First-principles data

- Mg5InGa (P4/mmm): r²SCAN+D3(BJ) (remark: doubtful: the k-mesh, or the interpolation on it, may be too coarse) electronic density of states near the Fermi level (within about 0.2 eV) 0.285 states/eV per atom
- Fe3Mo3Ge2 (R32): r²SCAN+rVV10 calculated energy band gap 0.0 eV
- NiCo₂Fe₆Si₃ (Imm2): optB88-vdW electronic density of states near the Fermi level (within about 0.4 eV) 0.684 states/eV per atom, spin polarization around the Fermi energy -19.60 %, maximum site-projected spin moment 2.568 μB
- CdAuCsSe₂ (Cmme): DFT-HSE06 calculated min. direct gap 3.125 eV